Computed values

Calculations on Zn₃In₂O₆ (space group #160) with r²SCAN shifted to the HSE06 gap yield a theoretical absorption onset energy minus bandgap of 0.05 eV, an optical absorption edge at 10 μm⁻¹ (direct transitions only) of 3.32 eV, a direct optical absorption coefficient α at λ = 589 nm of 0.00 per μm and a photovoltaic efficiency limit of a 0.5 μm film from direct optical transitions of 15.8 %. With r²SCAN+rVV10 shifted to the HSE06 gap, we obtain for C₁₄H₁₁BrClNO (space group #2) a theoretical absorption onset energy minus bandgap of 0.00 eV, an optical absorption edge at 10 μm⁻¹ (direct transitions only) of 2.93 eV, a direct optical absorption coefficient α at λ = 589 nm of 0.00 per μm and a photovoltaic efficiency limit of a 0.5 μm film from direct optical transitions of 5.5 %. Calculations on Ac₄TiO₄Se₄ (space group #12) with r²SCAN shifted to the HSE06 gap yield a theoretical absorption onset energy minus bandgap of 0.05 eV, an optical absorption edge at 10 μm⁻¹ (direct transitions only) of 2.25 eV, a direct optical absorption coefficient α at λ = 589 nm of 2.1 per μm and a photovoltaic efficiency limit of a 0.5 μm film from direct optical transitions of 27.7 %. Calculations on BiScO4 (space group Cmmm) with r²SCAN shifted to the HSE06 gap yield a theoretical absorption onset energy minus bandgap of 0.64 eV, an optical absorption edge at 10 μm⁻¹ (direct transitions only) of 3.24 eV, a direct optical absorption coefficient α at λ = 589 nm of 0.060 per μm and a photovoltaic efficiency limit of a 0.5 μm film from direct optical transitions of 10.7 %. Calculations on Cs2Pa3NpO12 (space group R-3m) with r²SCAN shifted to the HSE06 gap with spin–orbit coupling yield a theoretical absorption onset energy minus bandgap of 0.10 eV, an optical absorption edge at 10 μm⁻¹ (direct transitions only) of 3.85 eV, a direct optical absorption coefficient α at λ = 589 nm of 0.00 per μm and a photovoltaic efficiency limit of a 0.5 μm film from direct optical transitions of 9.3 %. Calculations on BiNpO₄(OH)₂ (space group #2) with r²SCAN shifted to the HSE06 gap yield a theoretical absorption onset energy minus bandgap of 0.58 eV, an optical absorption edge at 10 μm⁻¹ (direct transitions only) of 3.13 eV, a direct optical absorption coefficient α at λ = 589 nm of 0.00 per μm and a photovoltaic efficiency limit of a 0.5 μm film from direct optical transitions of 4.8 %. Calculations on K₂NbI₄Br₂ (space group #12) with r²SCAN+rVV10 shifted to the HSE06 gap yield a theoretical absorption onset energy minus bandgap of 0.09 eV, an optical absorption edge at 10 μm⁻¹ (direct transitions only) of 2.55 eV, a direct optical absorption coefficient α at λ = 589 nm of 0.75 per μm and a photovoltaic efficiency limit of a 0.5 μm film from direct optical transitions of 18.3 %. With r²SCAN+rVV10 shifted to the HSE06 gap, we obtain for Ba5P2O2 (space group Ima2) a theoretical absorption onset energy minus bandgap of 0.09 eV, an optical absorption edge at 10 μm⁻¹ (direct transitions only) of 2.34 eV, a direct optical absorption coefficient α at λ = 589 nm of 3.8 per μm and a photovoltaic efficiency limit of a 0.5 μm film from direct optical transitions of 22.2 %.